Calculated properties

rocksalt MgO, substitutional Sb impurity at the Mg site, +3 charge state, 1 × 10²⁰ defects per cm³, excluding phonon scattering by free carriers; HSE06 (partly with r2SCAN force constants) + T-matrix and Boltzmann transport (remark: the same calculation in r2SCAN missed its lab check on dopants that give free carriers; the defect's scattering is probably a little low); LTC at 300 K with the defect modelled solely by changes in interatomic force constants: 44.4 W/m·K
a single W adatom on Pt(111); transition-state theory on PBEsol with r2SCAN+rVV10's prefactor (remark: the same calculation in r2SCAN+rVV10 missed its lab check on barriers; the prefactor is assumed, and may be tenfold off); exchange rate per path with a surface atom at 25 °C: 2.5e-09 s⁻¹; exchange rate per path with a surface atom at 100 °C: 4.7e-05 s⁻¹; exchange rate per path with a surface atom at 250 °C: 3.4 s⁻¹; exchange rate per path with a surface atom at 400 °C: 1700 s⁻¹
polar orthorhombic (Pca21) Hf₀.₅Zr₀.₅O₂ with Y on 12.5% of the cation sites and compensating vacancies on 3.12% of the O sites, (001)-oriented film at +2% biaxial strain, single Hf₁₄Zr₁₄Y₄O₆₂ special quasirandom structure; r2SCAN+rVV10; volumetric mass density: 7.561 g cm⁻³; effective frequency of the polar lattice vibrations: 273 cm^-1
dissociation of adsorbed CH₃NC into adsorbed CH₂NC and H on the Al/Rh-terminated RhAl(110) surface; harmonic transition-state theory on r2SCAN+rVV10//rev-vdW-DF2 (remark: the same calculation in rev-vdW-DF2 missed its lab check on barriers; the barrier may be too low, as DFT didn't follow the whole path); log10 of the rate constant of the forward reaction in s⁻¹ at 200 °C: -2.1; log10 of the rate constant of the forward reaction in s⁻¹ at 300 °C: 0.4; log10 of the rate constant of the forward reaction in s⁻¹ at 400 °C: 2.1; lg(k_rev/s⁻¹) at 300 °C, site-normalised, unit coverages: 5.9
In-Ga-O in the amorphous phase (In:Ga at. ratio 1:2), In atom (bonded to 5 O; 3.87 Å from the defect) at interstitial H (charge -1; as a hydroxyl; nearest metals Ga at 2.5 Å, In at 2.6 Å, Ga at 2.7 Å, In at 2.7 Å and In at 3.5 Å); DFT (r2SCAN) (remark: such values missed their lab check, which had only other elements; a learned potential made the glass; metals trap two of the electrons, and in HSE06 such forms are almost never as stable as charge +1; includes a lasting rearrangement of the glass); ¹¹⁵In C_Q: -161 MHz; asymmetry parameter of the nuclear quadrupole interaction: 0.72
ZnO (space group P63mc) doped with 2.6×10²¹ cm⁻³ I (6.25% of the O sublattice), periodic neutral impurities, r2SCAN lattice of the undoped host; DFT (r2SCAN) (remark: not checked against measurements); average linear lattice strain if the cell were allowed to relax: 2.175 %; lattice strain Δc/c₀ at zero stress: 2.533 %; strain normal to the c axis if the cell were allowed to relax: 1.996 %; (Δa/a)/N_dopant: 8.22 Å^3; calculated band gap change due to dopant-induced lattice strain alone: -0.104 eV
the reaction Ru(Me-amd)(CO)* → Ru(CO)* + Me-amd* on Ru(10-11), Me-amd: N,N'-dimethylacetamidinate; RPBE//rev-vdW-DF2 (remark: this method puts whole depositions too far uphill; close to its periodic image, so may depend on the cell's size); ΔE_rxn (species adsorbed separately): -0.49 eV
isolated V⁰–Sr⁰ atom pair, lowest electronic state found, relative to the separated-atom limit; scalar-relativistic LDA (remark: not checked against measurements); E_int at R = 0.6 Å: 847.8 eV; E_int at R = 0.7 Å: 509.4 eV; E_int at R = 0.8 Å: 309.9 eV; E_int at R = 0.9 Å: 189.6 eV; E_int at R = 1 Å: 120.3 eV; E_int at R = 1.1 Å: 76.74 eV
the product complex of the gas-phase ligand exchange Ti(N(CH3)2)4 + AlH(CH3)2 → TiH(N(CH3)2)3 + Al(N(CH3)2)(CH3)2, singlet; ωB97X-D3(BJ); entropy relative to the separated reactants at 298 K and 1 bar: -233.1 J/(mol K); d(N–Al) of the additional bond between the reactants: 1.95 angstrom; N-Al Mayer bond order (extra bond between the reactants): 0.56; q_Hirshfeld (first reactant fragment): 0.17 e
dissociation of adsorbed CH₃CHCH₂ into adsorbed CH₂CHCH₂ and H on the Al/Ni-terminated NiAl(110) surface; RPBE//rev-vdW-DF2 (remark: the reactant is unbound in this method, so this means little); forward barrier Ea,fwd, referenced to the adsorbed reactant: 1.15 eV
a-InGaZnO₄, O atom (bonded to 3 In; to 3 In and 1 Zn without the defect; 2.25 Å from the defect) at an O vacancy (charge +2; the missing O was bonded to 2 In, 1 Ga and 1 Zn; nearest metals Ga at 2.1 Å, In at 2.4 Å, Zn at 2.6 Å, In at 2.8 Å and Zn at 3.2 Å); LAK on r2SCAN geometries (remark: such values missed their lab check; a learned potential made the glass; includes a lasting rearrangement of the glass); ¹⁷O quadrupole coupling constant (C_Q): 3.72 MHz
Si–H bond-breaking reaction of the model silicon cluster SiH(SiH₃)₂-H with OH⁻ in water, with 3 extra explicit water molecules and 1 M etchant, via an associative route other than the lowest route identified; r2SCAN-D4/SMD//B3LYP-D4 (remark: this method missed its lab check); Gibbs free energy barrier at 25 °C (largest rise from the reactants or any preceding minimum): 56.3 kJ/mol